β-Ga2O3 (C2/m), Os on Ga's site, charge +2, spin 3/2, on the Ga site with 6 O at a mean 2.00 Å, about Cs symmetry, nucleus: Ga with 6 O at 1.90 to 2.19 Å, 3.17 Å from the atom with the most spin, mean of 2 alike / DD-PBE0 on HSE06 geometries (remark: the isotropic part lacks core polarization) / A_iso(⁶⁹Ga) 20.2 MHz / anisotropic part (A∥ − a_iso)/2 of the ⁶⁹Ga hyperfine interaction 1.27 MHz
monoclinic O2Zr, Mn substitutional on Zr, charge 0, spin 3/2, about C1 symmetry, nucleus: O with 1 Mn at 1.84 Å and 2 Zr at 2.10 to 2.18 Å, 1.84 Å from the atom with the most spin / HSE06 hybrid DFT / isotropic ¹⁷O HFCC 1.02 MHz / ¹⁷O dipolar hyperfine coupling T (A∥ = a_iso + 2T) 4.90 MHz / nuclear quadrupole coupling constant of ¹⁷O -4.88 MHz / electric field gradient asymmetry parameter 0.31 / net spin within the atom's Voronoi cell 0.011 electrons / s contribution to the site's PAW-sphere spin magnetisation -0.001 electrons
F at the Σ9 (114)[1-10] symmetric tilt boundary in body-centred cubic W, interstitial, 1.17 solute atoms per nm² / PBEsol + Landauer transport (remark: the same calculation in r2SCAN missed its lab check on pure metals' clean boundaries; may not be converged) / increase in resistance-area product over the clean boundary 0.1 fΩ m² / specific resistance 1.32 fΩ m² / mean electron reflectance 55.7 % / Landauer conductance divided by cross-sectional area 0.4220 ×10¹⁵ S/m²
otherwise H-covered Si(111), band of the antisymmetric Si-H stretch of SiH3 bonded to Si (4 modes per cell) at the reacting site after the step Si2H6(g) → SiH3* + SiH3* (at two neighbouring top atoms (bare Si and bare Si)), 1.2 nm² cell / GGA-PBEsol (remark: not checked against measurements; the product may have lower forms) / out-of-plane IR intensity per cell 0.6 km/mol
HfN (Fm-3m, #225), vacancy-assisted Ga migration, on Hf's site, paired with a vacancy of Hf / RPBE on r²SCAN geometries (remark: not checked against measurements; activation energies built on it missed their lab check) / activation energy for migration in three dimensions 3.05 eV / energy of the highest solute–vacancy exchange transition state above the lowest-energy solute–vacancy pair 0.82 eV
hydroxylated α-Al2O3(0001), with 15.3 bridging OH per nm², O atom (in a molecule with no bond to the surface; bonded to H and C; donating an H bond to O) of intact adsorbed tBuCOOH, coverage 0.73 per nm² / HSE06 ΔSCF on r²SCAN+rVV10 geometries (remark: not checked against measurements) / core-level O 1s binding-energy shift (relative to O bonded to H and C in gaseous tBuCOOH) -2.49 eV
HF-treated α-cristobalite SiO2(101), 4.9 single silanols and 2.5 added HF per nm², one impact of a neutral 50 eV Ar atom, incident along the normal, aimed at a point 0.1 Å from the highest Si atom, on a line that passes 0.65 Å from F 0.4 Å above the top and 0.10 Å from Si 1.1 Å below the top, slab at 0 K / r²SCAN molecular dynamics (remark: the total energy wasn't well conserved; an atom too slow to escape was removed all the same; one trajectory, not a mean) / total kinetic energy of the atoms remaining at the end of the 566 fs trajectory 4.08 eV / increase in potential energy at the end of the 566 fs run 9.21 eV / energy dissipated by the damping representing the surrounding solid by the end of the 566 fs run 34.93 eV
hydroxylated monoclinic HfO2(-111), with 2.3 terminal OH and 2.3 bridging OH per nm², ordered monolayer of the silanetriol C8H20O3Si (O-H* + R-Si(OH)3 → O-Si(OH)2R* + H2O, R = octyl) / r²SCAN+rVV10 on rev-vdW-DF2 geometries (remark: not checked against measurements; the silanes aren't cross-linked; a small difference, which magnifies errors; at one density or more, protons moved, so the layer isn't quite the equation's product; at one density or more, includes a rearrangement of the surface) / incremental reaction energy per added molecule (2.29 → 4.58 nm⁻², negative if exothermic) -1.2 eV
m-phase Hf0.5Zr0.5O2 (P21/c) containing scandium at 6.25% and phosphorus at 6.25% of all cations, stress-free, one quasi-random Hf14Zr14Sc2P2O64 cell / r²SCAN+rVV10 / effective coordination number around Sc 5.6 / mean bond length at Sc sites 2.096 Å / effective coordination number around Hf 6.5 / mean bond length at Hf sites 2.116 Å / effective coordination number around Zr 6.4 / mean bond length at Zr sites 2.132 Å
AlPt (P213, #198), self-supporting film (orientation (100), thickness 0.73 nm), 6 atomic layers, both faces Al/Pt-terminated and cut 0.92 Å above the next Al/Pt layer, with 4.2 Cl atoms/nm² adsorbed in an ordered layer on the top face / RPBE on rescaled r²SCAN geometries / density of states at the Fermi energy per conductor atom 0.277 states/(eV atom)
a bilayer of PtSSe (Se-Pt-S from the bottom) on SnS2 in AbC AbC stacking, sites lettered from the bottom, anions in capitals, strained to a common lattice / optB86b-vdW (remark: not checked against measurements; sensitive to the choice of valence shells) / interlayer separation measured between the facing planes of atoms 2.910 Å
wurtzite GaN (P63mc, #186), pair made of an Al substitutional on Ga and a B substitutional on Ga, charge +1, spin 1/2, about Cs symmetry, nucleus: Ga with 4 N at 1.93 to 2.05 Å, 5.23 Å from the atom with the most spin, mean of 2 alike / HSE06 hybrid DFT (remark: the isotropic part lacks core polarization) / principal value of A(⁶⁹Ga) closest to zero -4.95 MHz / intermediate-magnitude principal value of the ⁶⁹Ga hyperfine tensor -7.82 MHz / ⁶⁹Ga A-tensor eigenvalue of largest magnitude -7.85 MHz
wurtzite AlN, Na substitutional on Al, net spin 3 μB at charge +1 and 2 μB at charge 0 / DD-r²SCAN (remark: the spin is unsure; such values missed their lab check) / E_rel (q = +1, from the q = 0 geometry) 0.73 eV / S (q = +1, from the q = 0 geometry) 12 / effective phonon frequency ħΩ for charge state +1 in the +1/0 configuration coordinate diagram 53 meV / E_rel (q = 0, from the q = +1 geometry) 0.75 eV / S (q = 0, from the q = +1 geometry) 12 / effective phonon frequency ħΩ for charge state 0 in the +1/0 configuration coordinate diagram 56 meV
CSi (F-43m, #216), Li_i at the 90° Si-core Shockley partial, Burgers vector 1/6⟨112⟩, line along ⟨110⟩, glide plane (111), core structure: glide set, with the double-period reconstruction, one defect per 12.3 Å of line / HSE06 on r²SCAN geometries (remark: not checked against measurements) / thermodynamically stable defect charge state at the core, midgap Fermi level 1 e / thermodynamically stable defect charge state in bulk, midgap Fermi level 1 e
amorphous Al2O3/amorphous In3GaZn2O8 heterostructure, O atom (bonded to 3 Al at 1.74 to 1.84 Å; 2.9 Å from the defect's centre; 1.6 Å into the amorphous Al2O3 from the interface) at an O vacancy with added 2 F (charge 0; 0.7 Å into the amorphous In3GaZn2O8 from the interface) in a stack / r²SCAN ΔSCF on HSE06 geometries (remark: atoms' shifts narrowly missed their lab check; one small model of the interface) / ΔE_B(O 1s) referenced to the average line position inside the a-Al2O3 layer without the defect 0.09 eV
amorphous phase of In-Ga-Zn-O with 4:1:1 cation stoichiometry, Ga atom (with a share of the trapped electrons; neighbours O at 1.85, 1.86 and 1.94 Å; nearest metal In at 2.70 Å; 1.84 Å from the defect) at an O vacancy holding one H (charge -1; as H on metal; the missing O was bonded to 2 In, 1 Ga and 1 Zn; nearest metals In at 1.7 Å, Ga at 1.8 Å, Zn at 2.3 Å, In at 2.5 Å and Zn at 3.8 Å) / r2SCAN meta-GGA (remark: a learned potential made the glass; metals trap two of the electrons, and in HSE06 such forms are almost never as stable as charge +1) / Δn_s in the atomic sphere relative to the same atom without the defect 0.08